Formula & Space group & Theory & in-plane hole effective mass [mₑ] & Hole density-of-states effective mass [mₑ] & Valence band effective density of states N$_v$ at room temperature [cm⁻³] & Separation of the two highest valence bands in the VBM spin channel [eV] & Absolute VBM↑–VBM↓ separation [eV] \\
\hline
Tl2InMoF6 & Pmmn & r2SCAN+U & 2.5 & 2.3 & 8.7e+19 & 0.00 & 0.30 \\
C$_6$H$_{10}$Br$_2$Cl$_2$CuN$_8$ & No. 14 & r2SCAN+rVV10 & 1.0 & 1.5 & 4.5e+19 & 0.32 & 0.44 \\